{"compound": "Ag5Zn8", "space_group": "I-43m", "method": "r²SCAN", "plasma frequency [eV]": 5.71, "rms Fermi velocity [×10⁵ m/s]": 11.5, "resistivity times mean free path [×10⁻¹⁶ Ω m²]": 18.5}
{"compound": "Cu2NiSn3S8", "space_group": "R-3m", "method": "r²SCAN", "nearest neighbours (Cu–S) [Å]": 2.30, "nearest neighbours (Ni–S) [Å]": 2.46, "nearest neighbours (Sn–S) [Å]": 2.55}
{"compound": "Cu6GeWS8", "space_group": "P63mc", "method": "r²SCAN", "electron mass (in the ab plane) [m_e]": 0.50, "electron mass (along c) [m_e]": 0.71}
{"compound": "Cu(H2PO2)2", "space_group": "Pbca", "method": "r²SCAN+rVV10", "electron mass within layers [m_e]": 12, "electron density of states mass [m_e]": 17, "effective density of conduction states at 300 K [per cm³]": 1.8e+21, "distance to the next conduction band of its spin [eV]": 0.00, "hole mass [m_e]": 8.2, "hole mass within layers [m_e]": 5.5}
{"compound": "Sc2MgInN", "space_group": "P4/mmm", "method": "r²SCAN", "interband ε2 (3 eV)": 14, "interband ε2 (5 eV)": 7.2}
{"compound": "Sc2AgAl", "space_group": "Fm-3m", "method": "r²SCAN", "absorption of a small sphere in water (400 to 700 nm) [μm²/μm³]": 20, "absorption of a small sphere in water (700 to 1350 nm) [μm²/μm³]": 7.2}
{"compound": "NaAgPuI6", "space_group": "P312", "method": "r²SCAN+rVV10", "nearest neighbours (Pu–I) [Å]": 3.00, "nearest neighbours (Ag–I) [Å]": 3.03, "nearest neighbours (Na–I) [Å]": 3.15}
{"compound": "Sr2Zn3Ge", "space_group": "Fmmm", "method": "r²SCAN", "states at the Fermi level [per eV per atom]": 0.44}
{"compound": "Na2V(SO4)F3", "space_group": "P-1", "method": "r²SCAN+U", "elastic constant (C11) [GPa]": 94.8, "elastic constant (C12) [GPa]": 34.4, "elastic constant (C13) [GPa]": 33.8, "elastic constant (C22) [GPa]": 92.2, "elastic constant (C23) [GPa]": 37.8, "elastic constant (C33) [GPa]": 80.5}
{"compound": "BiCd2O2(PO4)", "space_group": "Cmc21", "method": "r²SCAN", "electron density of states mass [m_e]": 2.2, "effective density of conduction states at 300 K [per cm³]": 8.2e+19, "distance to the next conduction band [eV]": 0.93, "hole mass [m_e]": 2.2, "hole density of states mass [m_e]": 7.9, "effective density of valence states at 300 K [per cm³]": 5.6e+20}
{"compound": "NbRhGa2", "space_group": "P4/mmm", "method": "r²SCAN", "wavelength (dip in reflectance) [nm]": 460, "reflectance (dip in reflectance) [%]": 45}
{"compound": "Ba2TeO5", "space_group": "C2/c", "method": "r²SCAN", "gap slope with pressure [meV/GPa]": 65.2, "calculated gap slope with log volume [eV]": -5.98, "calculated least direct gap slope with log volume [eV]": -5.98, "hydrostatic bulk modulus [GPa]": 91.8}
{"compound": "Ba2ScPd4Sn3", "space_group": "P-4m2", "method": "r²SCAN", "states at the Fermi level [per eV per atom]": 0.53}
{"compound": "Ca2Ir4ZnGa3", "space_group": "P-4m2", "method": "r²SCAN", "bulk modulus [GPa]": 130}
{"compound": "CsKAgBr3", "space_group": "P21/m", "method": "r²SCAN+rVV10", "mean Bader charge (Cs) [e]": 0.84, "mean Bader charge (K) [e]": 0.83, "mean Bader charge (Ag) [e]": 0.43, "mean Bader charge (Br) [e]": -0.70}
{"compound": "PuRh2Si2", "space_group": "I4/mmm", "method": "r²SCAN", "electrons per atom (filled shells, Pu 6d)": 2.5, "band centre from the Fermi level (filled shells, Pu 6d) [eV]": -3.49, "electrons per atom (filled shells, Pu 5f)": 5.3, "band centre from the Fermi level (filled shells, Pu 5f) [eV]": -1.00, "electrons per atom (filled shells, Rh 4d)": 8.3, "band centre from the Fermi level (filled shells, Rh 4d) [eV]": -3.29}